| Compound | Space group | System | Functional | Remark | Result |
|---|---|---|---|---|---|
| hafnium triselenide | P2_1/m | - | ensemble Monte Carlo (on r2SCAN's valleys corrected by HSE06) | with couplings borrowed from higher states, still rising where the simulation ends | electron v_d,max 1.33 10⁷ cm/s |
| Ga2GeS | I-42d | bands: hse06, direction: fastest, kelvin: 300, field: 100, length: 50, height: 0.19 | ensemble Monte Carlo (on r2SCAN's valleys corrected by HSE06, with an input set by hand) | with an input chosen by hand | electron v_d,max 1.34 10⁷ cm/s; applied field needed to bring electrons to 90% of their highest drift velocity 5.1 kV/cm; (v_peak − v_d(2E_peak))/v_peak for electrons 17 %; electron drift velocity under an applied field of 100 kV/cm 0.91 10⁷ cm/s; electron ⟨E⟩ at 100 kV/cm 0.465 eV; electron v_avg from x = 0 to 50 nm under an applied field of 100 kV/cm 3.01 10⁷ cm/s |
| NaSrAs | P-62m | bands: r2scan, direction: fastest, kelvin: 300, field: 100, length: 50 | Monte Carlo on r2SCAN's valleys | - | electron v_d,max 1.17 10⁷ cm/s; applied field needed to bring electrons to 90% of their highest drift velocity 30 kV/cm; field strength at which the electron drift velocity v_d peaks 40 kV/cm; (v_peak − v_d(2E_peak))/v_peak for electrons 28 %; electron drift velocity under an applied field of 100 kV/cm 0.74 10⁷ cm/s; electron ⟨E⟩ at 100 kV/cm 0.540 eV |
| MgCd2Te3 | Cc | bands: hse06, direction: fastest, kelvin: 300, field: 100, length: 50, mass: 0.16 | ensemble Monte Carlo (on r2SCAN's valleys corrected by HSE06, with an input set by hand) | with an input chosen by hand | electron v_d,max 1.25 10⁷ cm/s; applied field needed to bring electrons to 90% of their highest drift velocity 24 kV/cm; field strength at which the electron drift velocity v_d peaks 32 kV/cm; (v_peak − v_d(2E_peak))/v_peak for electrons 31 %; electron drift velocity under an applied field of 100 kV/cm 0.66 10⁷ cm/s; electron ⟨E⟩ at 100 kV/cm 0.852 eV |
| ZnInAsTe | Pmn2_1 | bands: hse06, direction: fastest, kelvin: 300, field: 100, length: 50 | ensemble Monte Carlo (on r2SCAN's valleys corrected by HSE06) | - | electron v_d,max 1.96 10⁷ cm/s; applied field needed to bring electrons to 90% of their highest drift velocity 5.1 kV/cm; field strength at which the electron drift velocity v_d peaks 6.8 kV/cm; (v_peak − v_d(2E_peak))/v_peak for electrons 34 %; electron drift velocity under an applied field of 100 kV/cm 0.60 10⁷ cm/s; electron ⟨E⟩ at 100 kV/cm 1.138 eV |
| AgMg2AlTe4 | I-4 | bands: hse06, direction: fastest, kelvin: 300, field: 20, length: 50 | ensemble Monte Carlo (on r2SCAN's valleys corrected by HSE06) | - | electron v_d,max 1.35 10⁷ cm/s; applied field needed to bring electrons to 90% of their highest drift velocity 25 kV/cm; field strength at which the electron drift velocity v_d peaks 36 kV/cm; (v_peak − v_d(2E_peak))/v_peak for electrons 23 %; electron drift velocity under an applied field of 20 kV/cm 1.065 10⁷ cm/s; electron ⟨E⟩ at 20 kV/cm 0.069 eV |
| strontium magnesium tantalate | P-3m1 | - | ensemble Monte Carlo (on r2SCAN's valleys corrected by HSE06) | with imaginary phonons left out | electron v_d,max 1.28 10⁷ cm/s; applied field needed to bring electrons to 90% of their highest drift velocity 1100 kV/cm; electron drift mobility in the field direction from Monte Carlo simulation 44 cm² V⁻¹ s⁻¹; electron ⟨E⟩ at 300 kV/cm 0.065 eV; electron v_avg from x = 0 to 50 nm under an applied field of 300 kV/cm 0.732 10⁷ cm/s; electron drift velocity under an applied field of 300 kV/cm 0.75 10⁷ cm/s |
| calcite-type gallium orthoborate | - | bands: hse06, direction: fastest, kelvin: 300, field: 20, length: 50, mass: 0.35 | ensemble Monte Carlo (on r2SCAN's valleys corrected by HSE06, with an input set by hand) | with an input chosen by hand | electron v_d,max 2.29 10⁷ cm/s; applied field needed to bring electrons to 90% of their highest drift velocity 680 kV/cm; electron drift velocity under an applied field of 20 kV/cm 0.211 10⁷ cm/s; electron ⟨E⟩ at 20 kV/cm 0.041 eV; electron v_avg from x = 0 to 50 nm under an applied field of 20 kV/cm 0.20 10⁷ cm/s; electron drift mobility in the field direction from Monte Carlo simulation 110 cm² V⁻¹ s⁻¹ |
| MgHgO2 | R-3m | - | ensemble Monte Carlo (on r2SCAN's valleys corrected by HSE06) | - | electron v_d,max 1.59 10⁷ cm/s; applied field needed to bring electrons to 90% of their highest drift velocity 200 kV/cm; electron drift mobility in the field direction from Monte Carlo simulation 270 cm² V⁻¹ s⁻¹; electron ⟨E⟩ at 300 kV/cm 0.180 eV; electron v_avg from x = 0 to 50 nm under an applied field of 300 kV/cm 1.58 10⁷ cm/s; electron drift velocity under an applied field of 300 kV/cm 1.57 10⁷ cm/s |
| Zn2GeS4 | I-42m | bands: hse06, direction: fastest, kelvin: 300, field: 100, length: 50 | ensemble Monte Carlo (on r2SCAN's valleys corrected by HSE06) | - | electron v_d,max 1.11 10⁷ cm/s; applied field needed to bring electrons to 90% of their highest drift velocity 61 kV/cm; field strength at which the electron drift velocity v_d peaks 88 kV/cm; (v_peak − v_d(2E_peak))/v_peak for electrons 25 %; electron drift velocity under an applied field of 100 kV/cm 1.10 10⁷ cm/s; electron ⟨E⟩ at 100 kV/cm 0.149 eV |
| K2ZnTe2 | Ibam | - | ensemble Monte Carlo (on r2SCAN's valleys corrected by HSE06) | - | electron v_d,max 0.44 10⁷ cm/s; applied field needed to bring electrons to 90% of their highest drift velocity 200 kV/cm; electron drift mobility in the field direction from Monte Carlo simulation 27 cm² V⁻¹ s⁻¹; electron ⟨E⟩ at 100 kV/cm 0.053 eV; electron v_avg from x = 0 to 50 nm under an applied field of 100 kV/cm 0.24 10⁷ cm/s; electron drift velocity under an applied field of 100 kV/cm 0.25 10⁷ cm/s |
| SrCa3O4 | Pm-3m | - | ensemble Monte Carlo (on r2SCAN's valleys corrected by HSE06) | still rising where the simulation ends | electron v_d,max 1.55 10⁷ cm/s |
| ZnBeSi2N4 | Pc | bands: hse06, direction: fastest, kelvin: 300, field: 100, length: 50 | ensemble Monte Carlo (on r2SCAN's valleys corrected by HSE06) | - | electron v_d,max 1.89 10⁷ cm/s; applied field needed to bring electrons to 90% of their highest drift velocity 210 kV/cm; (v_peak − v_d(2E_peak))/v_peak for electrons 19 %; electron drift velocity under an applied field of 100 kV/cm 1.41 10⁷ cm/s; electron ⟨E⟩ at 100 kV/cm 0.071 eV; electron v_avg from x = 0 to 50 nm under an applied field of 100 kV/cm 1.32 10⁷ cm/s |
| Ag2In2SeS3 | C2 | bands: r2scan, direction: fastest, kelvin: 300, field: 100, length: 50 | Monte Carlo on r2SCAN's valleys | - | electron v_d,max 2.14 10⁷ cm/s; applied field needed to bring electrons to 90% of their highest drift velocity 20 kV/cm; electron v_avg from x = 0 to 50 nm under an applied field of 100 kV/cm 3.64 10⁷ cm/s; electron drift mobility in the field direction from Monte Carlo simulation 1300 cm² V⁻¹ s⁻¹ |
| LiHg2GaS4 | I-42m | - | ensemble Monte Carlo (on r2SCAN's valleys corrected by HSE06) | - | electron v_d,max 1.69 10⁷ cm/s; electron v_avg from x = 0 to 50 nm under an applied field of 100 kV/cm 1.92 10⁷ cm/s; electron drift velocity under an applied field of 100 kV/cm 1.60 10⁷ cm/s |
| chalcopyrite LISe | I-42d | bands: hse06, direction: fastest, kelvin: 300, field: 100, length: 50, alpha: 1.0 | ensemble Monte Carlo (on r2SCAN's valleys corrected by HSE06, with an input set by hand) | with an input chosen by hand | electron v_d,max 1.44 10⁷ cm/s; applied field needed to bring electrons to 90% of their highest drift velocity 51 kV/cm; field strength at which the electron drift velocity v_d peaks 68 kV/cm; (v_peak − v_d(2E_peak))/v_peak for electrons 35 %; electron drift velocity under an applied field of 100 kV/cm 1.21 10⁷ cm/s; electron ⟨E⟩ at 100 kV/cm 0.498 eV |
| CsRbSnS3 | C2/m | bands: r2scan, direction: fastest, kelvin: 300, field: 100, length: 50 | Monte Carlo on r2SCAN's valleys | - | electron v_d,max 0.45 10⁷ cm/s; applied field needed to bring electrons to 90% of their highest drift velocity 630 kV/cm; electron drift velocity under an applied field of 100 kV/cm 0.19 10⁷ cm/s; electron ⟨E⟩ at 100 kV/cm 0.066 eV; electron v_avg from x = 0 to 50 nm under an applied field of 100 kV/cm 0.19 10⁷ cm/s; electron drift mobility in the field direction from Monte Carlo simulation 22 cm² V⁻¹ s⁻¹ |
| In2AlN3 | Cmc2_1 | bands: hse06, direction: fastest, kelvin: 300, field: 100, length: 50 | ensemble Monte Carlo (on r2SCAN's valleys corrected by HSE06) | - | electron v_d,max 3.22 10⁷ cm/s; applied field needed to bring electrons to 90% of their highest drift velocity 100 kV/cm; field strength at which the electron drift velocity v_d peaks 150 kV/cm; (v_peak − v_d(2E_peak))/v_peak for electrons 29 %; electron drift velocity under an applied field of 100 kV/cm 2.84 10⁷ cm/s; electron ⟨E⟩ at 100 kV/cm 0.192 eV |
| BGGS | P1 | bands: hse06, direction: fastest, kelvin: 300, field: 100, length: 50, alpha: 0.69 | ensemble Monte Carlo (on r2SCAN's valleys corrected by HSE06, with an input set by hand) | with an input chosen by hand, still rising where the simulation ends | electron v_d,max 0.91 10⁷ cm/s |
| Ga3O3(AsO4) | R3m | - | ensemble Monte Carlo (on r2SCAN's valleys corrected by HSE06) | - | electron v_d,max 2.41 10⁷ cm/s; applied field needed to bring electrons to 90% of their highest drift velocity 410 kV/cm; electron drift mobility in the field direction from Monte Carlo simulation 160 cm² V⁻¹ s⁻¹; electron ⟨E⟩ at 300 kV/cm 0.119 eV; electron v_avg from x = 0 to 50 nm under an applied field of 300 kV/cm 1.73 10⁷ cm/s; electron drift velocity under an applied field of 300 kV/cm 1.81 10⁷ cm/s |
| CuMg2InS4 | Pmn2_1 | bands: hse06, direction: fastest, kelvin: 300, field: 100, length: 50 | ensemble Monte Carlo (on r2SCAN's valleys corrected by HSE06) | - | electron v_d,max 1.72 10⁷ cm/s; applied field needed to bring electrons to 90% of their highest drift velocity 62 kV/cm; field strength at which the electron drift velocity v_d peaks 88 kV/cm; (v_peak − v_d(2E_peak))/v_peak for electrons 28 %; electron drift velocity under an applied field of 100 kV/cm 1.70 10⁷ cm/s; electron ⟨E⟩ at 100 kV/cm 0.289 eV |
| Cs2SiS3 | C2/m | bands: hse06, direction: fastest, kelvin: 300, field: 100, length: 50, mass: 0.335, alpha: 0.5 | ensemble Monte Carlo (on r2SCAN's valleys corrected by HSE06, with an input set by hand) | with an input chosen by hand, still rising where the simulation ends | electron v_d,max 0.89 10⁷ cm/s |
| HfSnO4 | P2/c | bands: hse06, direction: fastest, kelvin: 300, field: 300, length: 50 | ensemble Monte Carlo (on r2SCAN's valleys corrected by HSE06) | - | electron v_d,max 1.70 10⁷ cm/s; applied field needed to bring electrons to 90% of their highest drift velocity 430 kV/cm; (v_peak − v_d(2E_peak))/v_peak for electrons 14 %; electron drift velocity under an applied field of 300 kV/cm 1.38 10⁷ cm/s; electron ⟨E⟩ at 300 kV/cm 0.083 eV; electron v_avg from x = 0 to 50 nm under an applied field of 300 kV/cm 1.35 10⁷ cm/s |
| HgBeS2 | I-42d | bands: hse06, direction: fastest, kelvin: 300, field: 100, length: 50, alpha: 0.34 | ensemble Monte Carlo (on r2SCAN's valleys corrected by HSE06, with an input set by hand) | with an input chosen by hand | electron v_d,max 1.59 10⁷ cm/s; applied field needed to bring electrons to 90% of their highest drift velocity 66 kV/cm; field strength at which the electron drift velocity v_d peaks 86 kV/cm; (v_peak − v_d(2E_peak))/v_peak for electrons 35 %; electron drift velocity under an applied field of 100 kV/cm 1.54 10⁷ cm/s; electron ⟨E⟩ at 100 kV/cm 0.416 eV |
| chalcopyrite magnesium germanium diarsenide | - | bands: hse06, direction: fastest, kelvin: 300, field: 100, length: 50, screening: 0.002 | ensemble Monte Carlo (on r2SCAN's valleys corrected by HSE06, with an input set by hand) | with an input chosen by hand | electron v_d,max 1.08 10⁷ cm/s; applied field needed to bring electrons to 90% of their highest drift velocity 0.9 kV/cm; field strength at which the electron drift velocity v_d peaks 1.3 kV/cm; (v_peak − v_d(2E_peak))/v_peak for electrons 30 %; electron drift velocity under an applied field of 100 kV/cm 0.34 10⁷ cm/s; electron ⟨E⟩ at 100 kV/cm 0.391 eV |
| SrZn2P2 | P-3m1 | - | ensemble Monte Carlo (on r2SCAN's valleys corrected by HSE06) | - | electron v_d,max 1.19 10⁷ cm/s; applied field needed to bring electrons to 90% of their highest drift velocity 87 kV/cm; electron drift mobility in the field direction from Monte Carlo simulation 200 cm² V⁻¹ s⁻¹; electron ⟨E⟩ at 100 kV/cm 0.148 eV; electron v_avg from x = 0 to 50 nm under an applied field of 100 kV/cm 1.16 10⁷ cm/s; electron drift velocity under an applied field of 100 kV/cm 1.14 10⁷ cm/s |
| GaAl3P4 | P-43m | bands: r2scan, direction: fastest, kelvin: 300, field: 100, length: 50 | Monte Carlo on r2SCAN's valleys | - | electron v_d,max 1.17 10⁷ cm/s; applied field needed to bring electrons to 90% of their highest drift velocity 120 kV/cm; (v_peak − v_d(2E_peak))/v_peak for electrons 17 %; electron drift velocity under an applied field of 100 kV/cm 0.98 10⁷ cm/s; electron ⟨E⟩ at 100 kV/cm 0.090 eV; electron v_avg from x = 0 to 50 nm under an applied field of 100 kV/cm 0.93 10⁷ cm/s |
| calcium monoaluminate | P2_1/m | - | ensemble Monte Carlo (on r2SCAN's valleys corrected by HSE06) | still rising where the simulation ends | electron v_d,max 1.25 10⁷ cm/s |
| LiCd2GaS4 | I-42m | - | ensemble Monte Carlo (on r2SCAN's valleys corrected by HSE06) | - | electron v_d,max 1.74 10⁷ cm/s; electron v_avg from x = 0 to 50 nm under an applied field of 100 kV/cm 1.60 10⁷ cm/s; electron drift velocity under an applied field of 100 kV/cm 1.73 10⁷ cm/s |
| GaSnS3 | P-31m | bands: hse06, direction: fastest, kelvin: 300, field: 100, length: 50, height: 0.94 | ensemble Monte Carlo (on r2SCAN's valleys corrected by HSE06, with an input set by hand) | with an input chosen by hand, with the atoms held under strain | electron v_d,max 1.622 10⁷ cm/s; applied field needed to bring electrons to 90% of their highest drift velocity 31 kV/cm; field strength at which the electron drift velocity v_d peaks 42 kV/cm; (v_peak − v_d(2E_peak))/v_peak for electrons 31 %; electron v_avg from x = 0 to 50 nm under an applied field of 100 kV/cm 2.66 10⁷ cm/s; electron drift mobility in the field direction from Monte Carlo simulation 590 cm² V⁻¹ s⁻¹ |
| Ca2CdP2 | Cmc21 | bands: hse06, direction: fastest, kelvin: 300, field: 100, length: 50, height: 0.5 | ensemble Monte Carlo (on r2SCAN's valleys corrected by HSE06, with an input set by hand) | with an input chosen by hand | electron v_d,max 1.53 10⁷ cm/s; applied field needed to bring electrons to 90% of their highest drift velocity 81 kV/cm; (v_peak − v_d(2E_peak))/v_peak for electrons 20 %; electron drift velocity under an applied field of 100 kV/cm 1.49 10⁷ cm/s; electron ⟨E⟩ at 100 kV/cm 0.126 eV; electron v_avg from x = 0 to 50 nm under an applied field of 100 kV/cm 1.47 10⁷ cm/s |
| ZnSiAsP | I2_12_12_1 | bands: r2scan, direction: fastest, kelvin: 300, field: 100, length: 50 | Monte Carlo on r2SCAN's valleys | - | electron v_d,max 1.11 10⁷ cm/s; applied field needed to bring electrons to 90% of their highest drift velocity 37 kV/cm; (v_peak − v_d(2E_peak))/v_peak for electrons 9 %; electron drift velocity under an applied field of 100 kV/cm 1.08 10⁷ cm/s; electron ⟨E⟩ at 100 kV/cm 0.205 eV; electron v_avg from x = 0 to 50 nm under an applied field of 100 kV/cm 1.30 10⁷ cm/s |